Computed values

TiAl (P4/mmm, no. 123), free-standing (111) slab, 0.46 nm thick,, 2 atomic layers thick, transport along [1$\bar{1}$0] at 300 K, indices refer to the four-atom unit cell; PBEsol on rescaled r²SCAN geometries (remark: not checked against measurements; a lower magnetic state may have been missed); G$_{ball}$/W 4.60 G₀/nm; specific ballistic conductance G$_{b}$/A 0.776 ×10¹⁵ S/m²; ratio of ballistic conductance per cross-sectional area to that of the bulk 0.874; bulk-normalized conductivity (CRTA, same τ as bulk) 0.709; majority-spin fraction of the ballistic conductance 37 %
4H-SiC (P63mc), Ni on Si's site, 4H polytype, charge 0, spin 1, on the hexagonal site of Si, about Cs symmetry, nucleus: C with 4 Si at 1.88 to 1.89 Å, 4.74 Å from the atom with the most spin, mean of 2 alike; HSE06; ¹³C Fermi contact term a 4.98 MHz; dipolar ¹³C hyperfine coupling constant T (A∥ = a$_{iso}$ + 2T) 1.14 MHz; spin-up minus spin-down electron count in the atom's Voronoi cell 0.018 electrons; net s-electron spin within the atom's projector augmented-wave sphere 0.002 electrons; p-orbital spin population in the atom's PAW sphere 0.011 electrons
amorphous HfSiO4, reaction Si-O + H2O → Si-OH + H-O of one molecule with one Si-O bond, mean over 3 typical bonds; PBE0-D3(BJ) on r²SCAN+rVV10 geometries (remark: barely checked against measurements; a learned potential made the glass; probably about 0.2 eV too low, to judge by coupled cluster on molecules; the search is unsure in glasses with a metal; at some sites the attacked bond doesn't fully break); TS energy (relative to the isolated molecule and bare glass) 1.45 eV
surface reaction NH$_{3}$(ads) → NH$_{2}$(ads) + H(ads) on Cp-covered Ru(0001) (1.9 Cp nm⁻²), 1.59 nm² surface supercell; harmonic transition-state theory on RPBE//rev-vdW-DF2 (remark: any barrier to entering the layer is left out); log10(s$_{r}$) at 300 °C, with s$_{r}$ the reactive sticking coefficient without blocking by the layer -9.7
w-GaN:Sc with Sc at 25% of cation sites, (0001) thin film under +1% biaxial strain, one quasirandom Ga$_{36}$Sc$_{12}$N$_{48}$ supercell, monodomain state; LDA (remark: the same calculation in r2SCAN+rVV10 missed its lab check); effective thin-film piezoelectric coefficient d$_{33}$,f (substrate-clamped, along the surface normal) 7.66 pm/V
D022 HfGa3 (I4/mmm); r²SCAN (remark: not checked against measurements); λ$_{e}$-ph 0.298; transport e-ph coupling strength in the a direction, λ$_{tr}$,a 0.319; λ$_{tr}$,c 0.290; ω$_{log}$ 14.3 meV
CNH* dissociation into NH* and C* on Ni(111); rev-vdW-DF2; C-N separation at the saddle point for the dissociating bond 1.85 Å; abs(ν$_{imag}$) at the TS, rigid slab 532 1/cm; net QTAIM charge on the adsorbate in the transition state -0.90 e; zero-point energy correction to the forward activation energy 0.00 eV
non-crystalline In–Ga–Zn oxide with [In]:[Ga]:[Zn] = 3:1:2, O atom (bonded to 1 Ga and 3 Zn; 3.32 Å from the defect) at an O vacancy (charge 0; the missing O was bonded to 1 In, 1 Ga and 2 Zn; nearest metals In at 1.4 Å, Zn at 1.8 Å, Zn at 2.6 Å, Ga at 3.0 Å and Ga at 3.6 Å); r²SCAN (remark: not checked against measurements; a learned potential made the glass; with the core hole its sign may differ); initial-state O 1s core-level shift (CLS) from the mean O binding energy in the defect-free film 0.62 eV; initial-state chemical shift of the O 1s XPS binding energy from the same atom's defect-free value -0.09 eV
HF on Si(100)(2×1) with a single NH$_{2}$ and a single H on each dimer, the NH$_{2}$ groups aligned on one side of the row, molecular adsorbate, areal density 0.85 nm⁻²; ωB97M-V//r²SCAN+rVV10 (remark: not checked against measurements); adsorption energy, defined as E(adsorbate/surface) − E(surface) − E(free adsorbate) -0.69 eV
bare Mo(110), ordered monolayer of the amine C12H27N (R-NH2 → RNH2*, R = dodecyl), 4.77 molecules per nm², 1 per cell; optB88-vdW on rev-vdW-DF2 geometries (remark: this kind of calculation missed its lab check; such changes were mostly too negative; noisy by about 0.05 eV); ΔWF upon coating -2.70 eV
gas-phase reaction ScCl3 + H2O2 → Sc(OOH)Cl2 + HCl; ωB97X-D3(BJ); d(Sc–O) of the new bond in the first product 1.94 Å; Mayer bond order of the new Sc-O bond in the first product 1.21; Hirshfeld atomic charge of scandium in product 1 0.67 e; H–Cl internuclear separation for the new bond in the second-listed product 1.28 Å; Mayer bond order between the newly bonded H and Cl atoms in the second product 0.99
reaction HCl* → Cl* + H* on Si-terminated tetragonal MoSi2(112) precovered with 3.2 CH per nm², 1.24 nm² surface supercell; harmonic transition-state theory on RPBE//rev-vdW-DF2; base-10 logarithm of the forward reaction rate constant in s⁻¹ at 200 °C 11.5; base-10 logarithm of the forward reaction rate constant in s⁻¹ at 300 °C 11.5; base-10 logarithm of the forward reaction rate constant in s⁻¹ at 400 °C 11.5; log10 of the reverse rate constant in s⁻¹ at 300 °C, per site at unit coverages -5.2